Simulation summary

Al5N2PSb2 (space group Imm2) | GGA-PBEsol | formation energy per atom -0.47 eV/atom
monoclinic Ba2Al (space group C2/m) | GGA-PBEsol | formation energy per atom -0.07 eV/atom
monoclinic YHf2Zr3N6 (space group C2/m) | r²SCAN | formation energy per atom -1.93 eV/atom
monoclinic Hf2TaW3Sn2 (space group Cm) | r²SCAN (remark: doubtful: it includes the strain energy of another functional's geometry) | formation energy per atom -0.04 eV/atom
rhombohedral SrThCl6 (space group R-3) | GGA-PBEsol | formation energy per atom -2.29 eV/atom
SrTa2O6 (space group C2/m) | GGA-PBEsol | formation energy per atom -3.06 eV/atom
orthorhombic La3Cu (space group Imm2) | r²SCAN | formation energy per atom -0.03 eV/atom
rhombohedral Cd3HgS2Se2 (space group R3m) | HSE | formation energy per atom -0.63 eV/atom